Simulation summary

| crystal | functional | remark | log10 of the forward rate constant in s⁻¹ (200 °C, per site at unit coverages) | log10 of the forward rate constant in s⁻¹ (300 °C, per site at unit coverages) | log10 of the forward rate constant in s⁻¹ (400 °C, per site at unit coverages) | log10 of the backward rate constant in s⁻¹ (300 °C, per site at unit coverages) |
|---|---|---|---|---|---|---|
| CH$_{3}$C* + O* → CH$_{2}$C* + OH* on Ir(111) | harmonic transition-state theory on optB88-vdW//rev-vdW-DF2 | the same calculation in rev-vdW-DF2 missed its lab check on barriers | -4.3 | -1.4 | 0.7 | 3.4 |